{"compound": "molybdenum trioxide", "space_group": "P6_3/m, #176", "system": "Cu_i", "method": "r2SCAN with HSE06 band edges", "remark": "further charges may be stable", "unpaired electrons (charge +3)": 2, "unpaired electrons (charge +2)": 1, "unpaired electrons (charge +1)": 0.00, "unpaired electrons (charge 0)": 1}
{"compound": "Be2SnGeP4", "space_group": "I-4", "system": "(001) surface, ending in half a plane of P over BeSn, from the bulk band edges", "method": "DFT (r2SCAN)", "ionization potential [eV]": 4.6}